With GFN1-xTB (tight binding), we obtain for Ga3BP4 (Amm2) an elastic Debye temperature θ_D of 414.2 K. Calculations on W2Ta3 (C2/m) with DFT-HSE06 yield an elastic Debye temperature θ_D of 266.2 K. In experiments on Ta0.60W0.40 (alloy, A2 (bcc), Im-3m), the Debye temperature is 291 K (calorimetric, low-temperature limit). With DFT-HSE06, we obtain for CaZnSe2 (R-3m) an elastic Debye temperature θ_D of 220.7 K. Calculations on Li6SbAs (P4/nmm) (2 + 2 superlattice) with DFT-PBEsol yield an elastic Debye temperature θ_D of 407.1 K.